Simulation summary

Calculations on adsorbed Cl atom on the Ru/Si-terminated RuSi(110) surface (CsCl-type lattice) pre-dosed with 12.3 F per nm² (0.97 nm² cell) with rev-vdW-DF2 (remark: this method missed its lab check on clean surfaces; the surface itself rearranges; the layer rearranges into a lower form than its reference; the layer has a lower arrangement that the search missed; may include a further rebuilding of the surface) yield an adsorption energy E<sub>ads</sub> (negative = bound) of -2.87 eV.
With PW6B95-D3(BJ)//ωB97X-D3(BJ), we obtain for the gas-phase oxidative addition Mo(EtCp)2 + H2O → MoH(EtCp)2(OH) (remark: the same calculation in ωB97M-V missed its lab check on transition metals' reaction enthalpies) a reaction enthalpy ΔH<sub>r</sub> (298 K) of -95.6 kJ/mol.
Calculations on N on C's site with added H near the interface of nitrided SiO2 on the polar faces of 4H-SiC (1.4 Å into the 4H-SiC from interface 1, the Si face, (0001), of 4H-SiC against nitrided SiO2) with DFT-HSE06 (remark: one site in one model; its depth differs with its charge; this method missed its lab check) yield an ε(+2/0) − E<sub>VBM</sub>, 4H-SiC of 2.13 eV.
With vdW-DF2, we obtain for WCl<sub>5</sub> on clean Ti(0001) (coverage 0.84 per nm², intact) (remark: at best metastable, as a reacted form is lower in r2SCAN+rVV10) a shortest W-Ti bond length between adsorbate and surface of 2.59 Å.